First-principles data

| crystal | symmetry | case | method | result |
|---|---|---|---|---|
| tetragonal LiBaAgVSe$_4$ | #82 | - | PBEsol+SOC | density of states within about 0.2 eV of the Fermi level 0.447 states/eV per atom; largest spin moment on one atom 1.076 μB; largest orbital moment on one atom, in size 0.018 μB |
| tetragonal Ta$_2$CrIr | #123 | -3.6% (001) biaxial strain, out-of-plane dimension fixed | PBEsol | density of states within about 0.2 eV of the Fermi level 0.570 states/eV per atom; mean Fermi velocity 4.138 10⁵ m/s; energy relative to the unstrained cell 69.46 meV/atom; mean in-plane stress, positive in tension -22.64 GPa |